DFT results

crystal; system; theory; result
calcium and silicon co-doped GaN, hexagonal BN-like polymorph with planarity enforced, 16.7% and 16.7% of cation sites respectively; clamped to the wurtzite phase's (0001) plane at -2% biaxial strain, one quasi-random Ga32Ca8Si8N48 cell; r²SCAN+rVV10; "mean Bader charge of Ga 1.60 e; mean Bader charge of Ca 1.47 e; mean Bader charge of Si 3.12 e; mean Bader charge of N -1.83 e"
magnesium and tungsten co-doped GaN, hexagonal BN-like polymorph with planarity enforced, 25% and 8.33% of cation sites respectively; stress-free, one quasi-random Ga32Mg12W4N48 cell; r²SCAN+rVV10; "mean Bader charge of Ga 1.68 e; mean Bader charge of W 2.51 e; mean Bader charge of Mg 1.71 e; mean Bader charge of N -1.76 e"
layered hexagonal (held flat) GaN with Ca on 12.5% of the cation sites and Ge on 12.5% of the cation sites; stress-free, one quasi-random Ga36Ca6Ge6N48 cell; r²SCAN+rVV10; "mean Bader charge of Ga 1.68 e; mean Bader charge of Ge 2.07 e; mean Bader charge of Ca 1.43 e; mean Bader charge of N -1.69 e"
zb-GaN:Mg,Mo with Mg on 12.5% and Mo on 4.17% of cation sites; stress-free, one quasi-random Ga40Mg6Mo2N48 cell; r²SCAN+rVV10; "mean Bader charge of Ga 1.64 e; mean Bader charge of Mg 1.69 e; mean Bader charge of Mo 2.24 e; mean Bader charge of N -1.67 e"
polar orthorhombic ZrO₂ (space group 29) with cation-site Ga at 6.25% and compensating O vacancies on 1.56% of the O sublattice; clamped to the polar phase's (001) plane at +3% biaxial strain, in its own lowest orientation, one quasi-random Zr30Ga2O63 cell; r²SCAN+rVV10; "mean Bader charge of Ga 1.99 e; mean Bader charge of Zr 2.69 e; mean Bader charge of O -1.34 e"
wurtzite GaN with Sr on 16.7% of the cation sites and Sn on 16.7% of the cation sites; stress-free, one quasi-random Ga32Sr8Sn8N48 cell; r²SCAN+rVV10; "mean Bader charge of Ga 1.63 e; mean Bader charge of Sr 1.45 e; mean Bader charge of Sn 1.98 e; mean Bader charge of N -1.66 e"